formula, theory, remark, log₁₀ of the upper-bound high-pressure-limit rate coefficient in s⁻¹ at 200 °C, log₁₀ of the upper-bound high-pressure-limit rate coefficient in s⁻¹ at 300 °C, log₁₀ of the upper-bound high-pressure-limit rate coefficient in s⁻¹ at 400 °C
the gas-phase reaction RuI → Ru + I, a collision-limit estimate on PBE0-D3(BJ), not checked against measurements; spin-orbit coupling is treated only roughly, -13.0, -8.1, -4.7